formula & space group & case & method & result & experiment \\
\hline
Os & Cmcm & - & PBE & calculated band gap 0.00 eV & Os (phase not stated): band gap = 0 eV (a metal, no gap) \\
SiGe & Pmma & (100) surface, 9.9 Å film, hydrogen-capped & PET-OMat-S (machine-learned potential) & surface formation energy with respect to the bulk and H2 molecules 0.154 J m-2 & - \\
TiSnS4 & C2/m, monoclinic & freestanding sheet, 1 layer & LDA & work function Φ 6.49 eV & - \\
CsRbSnBr6(110) & F-43m, cubic & 15.7 Å film & PBE & valence band maximum below the vacuum level 6.64 eV & - \\